With HSE06, we obtain for Ga2GeO5 in Cmcm, No. 63 an enthalpy of formation of -1.81 eV per atom.
With r2SCAN+rVV10, we obtain for In2(CN2)3 in R-3c, No. 167 an enthalpy of formation of -0.07 eV per atom.
With r2SCANh, we obtain for Rb2NiAs2 in Cmcm, No. 63 an enthalpy of formation of -0.56 eV per atom.
Calculations on GdTeI in Pmmn, No. 59 with r2SCAN yield an enthalpy of formation of -1.64 eV per atom.